compound; symmetry; system; method; remark; result; experiment
Cu-Sn compound Cu₅Sn; C2; -; PBEsol; without LO-TO splitting; top optical phonon 238 cm⁻¹; -
Ca-La-Pd-Cu compound CaLaPdCu; F-43m; -; PBEsol; without LO-TO splitting; top optical phonon 182 cm⁻¹; -
magnesium lead tin selenide (MgPb₂SnSe₄); C2/m; -; LDA; -; energy of formation -0.6 eV per atom; -
V-Pd-Au compound VPd₂Au; P4/mmm; uniaxial [100] strain of +0.75%; HSE06; -; lowest optical phonon at the zone centre (negative if imaginary) 74.39 cm⁻¹; -
Ca2Au3Ga; Pmm2; -; PBEsol; -; volume 21 Å³ per atom; -
Y₂O₂BrI; P4mm; -; r²SCAN+D3(BJ); -; volume 22 Å³ per atom; -
wurtzite BeTe; -; -; MGGAC; -; calculated band gap 3.1 eV; BeTe (F-43m): band gap 2.8 eV
Nb-Sn-Bi compound Nb₆SnBi; Pm-3; -; vdW-DF3-opt1; -; density of states within about 0.2 eV of the Fermi level 1.247 states/eV per atom; -
Hf-Ta-Sn compound Hf₂TaSn; Ama2; -; r²SCAN+D3(BJ)+SOC; -; "density of states within about 0.4 eV of the Fermi level 1.087 states/eV per atom; energy of mixing from Hf3Sn and Ta3Sn in the Pm-3n structure 48.99 meV/atom"; -
strontium vanadium oxide (Sr₃V₂O₆); I4/mmm; -; PBEsol; doubtful; "elastic constant C44 65.21 GPa; Poisson's ratio (Hill average) 0.253; longitudinal speed of sound in a polycrystal 6.696 km/s; transverse speed of sound in a polycrystal 3.849 km/s; elastic Debye temperature 539.6 K"; -
YAsO₃; R3m; using the InAsO₃ cell parameters; HSE06+BSE; -; "binding energy of the lowest direct exciton 0.825 eV; energy of the lowest bright exciton 5.057 eV; refractive index at 589 nm with excitons 1.994"; -
V3MoO6; R3; -; PBEsol; -; "density of states within about 0.2 eV of the Fermi level 0.328 states/eV per atom; spin polarisation near the Fermi level 42.75 %; largest spin moment on one atom 1.044 μB"; -
yttrium gallium fluoride (YGaF₆); Fm-3m; (001)-plane biaxial strain: +1%; PBEsol; -; "lowest optical phonon at the zone centre (negative if imaginary) 37.14 cm⁻¹; mean electronic relative permittivity 2.069; long-wavelength refractive index (mean over directions) 1.438; birefringence (extraordinary less ordinary index) -0.002"; -
W₂Ta₂S₇Se; P3m1; -; rVV10; -; lowest optical phonon at the zone centre (negative if imaginary) 17.53 cm⁻¹; -
Zn₃S₂Te; P3m1; -; PBEsol+D3(BJ); -; hole mass (harmonic mean over directions) 0.246 m_e; -
Sc-Ru-Co compound Sc₂RuCo₃; R-3m; -; SCAN+rVV10; -; "density of states within about 0.2 eV of the Fermi level 0.756 states/eV per atom; spin polarisation near the Fermi level -26.46 %; largest spin moment on one atom 1.523 μB"; -
silver aluminum gallium sulfide (Ag₃AlGa₂S₆); P31m; -; HSE06; -; volume 19 Å³ per atom; -
Pt-Ag compound PtAg₃; P4/mmm; -; r²SCAN; -; elastic Debye temperature 225.9 K; -
Ni₂SrSiGe; Fmm2; -; PBEsol; -; calculated band gap 0.0 eV; -
Ta₂SrS₅O; Cm; -; HSE06; -; calculated band gap 2.1 eV; -
Ti-Mo compound TiMo₃; Immm; -; HSE06; -; energy of formation -0.1 eV per atom; -
Sr-Au compound Sr₂Au; Fm-3m; using the Sr₂Ir cell parameters; HSE06; -; calculated band gap 0.0 eV; -
Al₃P₂Sb; I-4m2; -; PBEsol; without LO-TO splitting; top optical phonon 410 cm⁻¹; -
CaB₂HfO₆; R-3c; (0001)-plane biaxial strain: -1.2%; PBEsol; -; calculated smallest direct gap 5.048 eV; -